Simulation summary

HSE06 (partly with r2SCAN force constants) + Boltzmann transport (3- and 4-phonon and isotope scattering) predicts that monoclinic ZrO2 [P21/c] (averaged over directions) (remark: not checked against measurements; the host's anharmonic force constants fit less well than usual) has a phonon thermal conductivity at 300 K with mean free paths limited to 20 nm by boundary scattering of 5.13 W/m·K, a phonon thermal conductivity at 300 K with mean free paths limited to 100 nm by boundary scattering of 7.67 W/m·K and a phonon thermal conductivity at 300 K with mean free paths limited to 1000 nm by boundary scattering of 10.2 W/m·K.